[vdW-DF2] Ba₂AgCu₃As₄ [P4̄m2], neutral missing arsenic atom (v_As) (site 1 of 3), 30-atom cell, from the pure elements (remark: doubtful: it includes the strain energy of another functional's geometry): E_form = -0.2 eV
[SCAN+rVV10] Nb₂Cr₃Si [P6₃/mmc], neutral chromium antisite on the niobium site (Cr_Nb), 36-atom cell, from the pure elements (remark: doubtful: it includes the strain energy of another functional's geometry): E_form = 1.8 eV
[r²SCAN] MgAuIn [P6̄2m], neutral gold antisite on the magnesium site (Au_Mg), 27-atom cell, from the pure elements: E_form = 0.8 eV
[r²SCAN+SOC] La3In3Ga [P-1], neutral La vacancy (8-fold site), 28-atom cell, from the pure elements (remark: doubtful: it includes the strain energy of another functional's geometry): E_form = 2.9 eV
[MACE-MPA-0 (machine-learned potential)] Au3SnSb2 [I4/mmm], neutral Sb-on-Au antisite (next to 5 Sb and 1 Sn), 30-atom cell, from the pure elements: E_form = 0.1 eV
[r²SCAN] MnFeSi [P3m1], neutral Si vacancy (next to 5 Fe and 3 Mn), 36-atom cell, from the pure elements (remark: not the ground state; doubtful): E_form = 3.1 eV
[GGA-PBEsol] YScCu [I4mm], neutral Y-on-Sc antisite, 27-atom cell, from the pure elements: E_form = 0.1 eV
[PET-OMat-S (machine-learned potential)] PbCd₂STe₂ [P3m1], neutral missing lead atom (v_Pb), 24-atom cell, from the pure elements: E_form = 2.1 eV